1. (10-1) LiCuO2 surface [C2/m, monoclinic]: r²SCAN+U+rVV10 ionization potential 6.5 eV
2. (2-1-12) SrLuMgGa2Se6F surface [P312, trigonal]: r²SCAN+rVV10 ionization potential 6.2 eV
3. (010) InGaTe2 surface [Pnnm, orthorhombic]: r2SCAN meta-GGA ionization potential 5.3 eV
4. BaGeP2 [I-42d], (110) surface: r²SCAN+rVV10 ionization potential 4.0 eV
5. (100) Sr3Zr2O5S2 surface [Cmc2_1, orthorhombic]: r2SCAN meta-GGA ionization potential 6.0 eV
6. (110) AlWO4 surface [P-42_1m, tetragonal]: r²SCAN+U ionization potential 5.3 eV
7. Co3O4 [Fd-3m], (311) surface: r²SCAN+U ionization potential 5.8 eV
8. (110) CaNiSi2O6 clinopyroxene surface: r²SCAN+U ionization potential 7.2 eV
9. (2-1-12) Sr9O6N2 surface [P-31m, trigonal]: r2SCAN meta-GGA ionization potential 2.4 eV
10. lutetium disilicate (Lu2Si2O7) [P4_12_12, tetragonal], (001) facet: r2SCAN meta-GGA ionization potential 6.0 eV
11. (110) TiV2O7 surface [C2/c, monoclinic]: r2SCAN meta-GGA ionization potential 8.7 eV
12. HgAlSiAs3 [C222], (001) surface: r²SCAN+rVV10 ionization potential 5.0 eV
13. (100) SiTeS surface [I2_12_12_1, orthorhombic]: r²SCAN+rVV10 ionization potential 5.4 eV
14. GeWO5 [P4/n], (001) surface: r²SCAN+U+rVV10 ionization potential 9.2 eV
15. RbCuHfSeS2 [Cmcm], (010) surface: r2SCAN meta-GGA ionization potential 1.4 eV
16. (0001) LiLuTe2 surface [P-3m1, trigonal]: r2SCAN meta-GGA ionization potential 3.6 eV
17. Rb3BiO3 [P213], (110) surface: r2SCAN meta-GGA ionization potential 3.9 eV
18. magnesium antimonate (MgSb2O6) [P-31m, trigonal], (0001) facet: r2SCAN meta-GGA ionization potential 7.4 eV
19. CaZnOS [P63mc], (10-10) surface: r2SCAN meta-GGA ionization potential 5.4 eV
20. (001) GaNb2O5 surface [P2_1/m, monoclinic]: r2SCAN meta-GGA ionization potential 4.1 eV
21. (010) Cs2Sc4O7 surface [P2_1/c, monoclinic]: r²SCAN+rVV10 ionization potential 2.8 eV
22. (010) CsAlSe2 surface [C2/c, monoclinic]: r2SCAN meta-GGA ionization potential 4.6 eV
23. HfSe2S [P21/m], (001) surface: r²SCAN+rVV10 ionization potential 5.8 eV
24. (110) orthorhombic silicon(IV) selenide surface [Ibam, orthorhombic]: r²SCAN+rVV10 ionization potential 5.9 eV
25. BaVO2(PO4) [P2_1/c, monoclinic], (10-2) facet: r2SCAN meta-GGA ionization potential 6.9 eV
26. (111) LiPa3O8 surface [Pm-3m, cubic]: r2SCAN meta-GGA ionization potential 6.8 eV
27. (110) Ba2Ca3Si2N6 surface [C2/m, monoclinic]: r2SCAN meta-GGA ionization potential 3.1 eV
28. (001) SrCu2GeSe4 surface [I-42m, tetragonal]: r2SCAN meta-GGA ionization potential 5.1 eV
29. (0001) HfGeSe3 surface [R-3, rhombohedral]: r²SCAN+rVV10 ionization potential 5.0 eV
30. lanthanum orthotantalate (LaTaO4) [Pna2_1, orthorhombic], (100) facet: r2SCAN meta-GGA ionization potential 6.5 eV
31. Ni6Sc2O9 [P-31m], (2-1-12) surface: r²SCAN+U ionization potential 5.2 eV
32. Cs2O [P-3m1], (0001) surface: r²SCAN+rVV10 ionization potential 1.8 eV